Within HSE, interstitial C in amorphous Ta2O5 (mean over sites) (remark: this method missed its lab check; a learned potential made the glass) is found to have a vertical level above valence band (charge -3 to -2) of 2.39 eV, a vertical level below conduction band (charge -3 to -2) of 2.50 eV, a vertical level above valence band (charge -3 to -4) of 4.31 eV, a vertical level below conduction band (charge -3 to -4) of 0.60 eV, a vertical level above valence band (charge -4 to -3) of 2.33 eV and a vertical level below conduction band (charge -4 to -3) of 2.55 eV. Within HSE, Pt<sub>Zr</sub> in non-crystalline ZrO<sub>2</sub> (mean over sites) (remark: this method missed its lab check; a learned potential made the glass) is found to have a vertical level above valence band (charge -1 to 0) of 0.90 eV, a vertical level below conduction band (charge -1 to 0) of 4.31 eV, a vertical level above valence band (charge -1 to -2) of 3.94 eV, a vertical level below conduction band (charge -1 to -2) of 1.27 eV, a vertical level above valence band (charge -2 to -1) of 1.23 eV and a vertical level below conduction band (charge -2 to -1) of 3.98 eV.